DFT results

When FeS4Y2 (No. 2) is calculated with r2SCAN+rVV10, the crystallographic density D_x is 4.22 g/cm³, the decomposition energy (negative if stable) is 39 meV atom⁻¹, the cohesive energy per atom is 5.55 eV atom⁻¹ and the DOS at the Fermi level is 0.13 per eV per atom.
We ran DFT (r2SCAN) on OsRe3Zr2 (No. 194) and found that its net magnetic moment μ is 0.0 μ_B/atom.
We ran DFT (r2SCAN) on the (311) surface of HNi2Pd6 (No. 225) and found that its surface energy γ is 1.6 J/m^2.
When AlAu2Sc (No. 194) is calculated with DFT (r2SCAN), the V/N is 18 Å³/atom.
We ran DFT (r2SCAN) on Cu3Ga3S8Zn2 (No. 81) and found that its ΔE_f is -0.8 eV atom⁻¹.
When AlInSSe2 (No. 169) is calculated with r2SCAN+rVV10, the ΔE_f is -0.9 eV atom⁻¹.
When GaMn4V3 (No. 229) is calculated with DFT (r2SCAN), the net magnetic moment μ is 0.5 μ_B/atom.
We ran DFT (r2SCAN) on ScTa3 (P4/nmm) and found that its net magnetic moment μ is 0.0 μ_B/atom.
We ran evGW0 on Hf2N2O (No. 1) and found that its theoretical E_gap is 3.4 eV.
We ran DFT (r2SCAN) on Mn7N9W2 (No. 4) and found that its net magnetic moment μ is 0.0 μ_B/atom.
We ran r2SCAN+rVV10 on In2N3Y (No. 164) and found that its V/N is 13 Å³/atom.
When Cu2RuWO6 (Pc) is calculated with DFT (r2SCAN), the V/N is 11 Å³/atom.
When Be3P2 (P42/nmc) is calculated with DFT (r2SCAN), the crystallographic density D_x is 2.24 g/cm³, the decomposition energy (negative if stable) is -91 meV atom⁻¹ and the cohesive energy per atom is 3.96 eV atom⁻¹. Measurements on Be3P2 (cubic, Ia-3) find a density of 2.24 g/cm³ (298 K).
When CuO (No. 84) is calculated with r2SCAN+U, the energy of the lowest non-altermagnetic order relative to the lowest altermagnetic order is -18.8 meV per magnetic atom.
We ran r2SCAN+DMFT at 600 K with a fixed double counting, paramagnetic on Fe3Pd4Sn4Ti4 (No. 215) (double counting: fixed, bands: r2scan, kelvin: 600) and found that its E_g (DMFT, paramagnetic) is 0.0 eV and its largest instantaneous local magnetic moment along one axis from DMFT is 2.19 μ_B.
We ran DFT (r2SCAN) on InSbV6 (No. 200) and found that its crystallographic density D_x is 7.12 g/cm³, its decomposition energy (negative if stable) is 38 meV atom⁻¹, its cohesive energy per atom is 4.24 eV atom⁻¹ and its DOS at the Fermi level is 0.17 per eV per atom.
When B4C3Re2W3 (No. 156) is calculated with DFT (r2SCAN), the net magnetic moment μ is 0.0 μ_B/atom.
When In2S2Te (No. 109) is calculated with r2SCAN+rVV10, the bulk modulus B is 20 GPa.
We ran DFT (r2SCAN) on the (0001) surface of C2NbSe2V2 (No. 164) and found that its work function Φ is 5.2 eV.
When Al2AsBi (No. 122) is calculated with r2SCAN+rVV10, the ΔE_f is -0.3 eV atom⁻¹.
We ran r2SCAN+U on NiO6Sc3 (No. 2) and found that its net magnetic moment μ is 0.1 μ_B/atom.
When KBaZnInO4 (I-4) is calculated with r2SCANh, the ΔE_f is -1.9 eV atom⁻¹.
We ran r2SCAN+rVV10 on Se6Sn2Zr (No. 15) and found that its theoretical E_gap is 0.6 eV.
We ran DFT (r2SCAN) on the (11-20) surface of Al3CoFe (No. 156) and found that its surface energy γ is 1.6 J/m^2.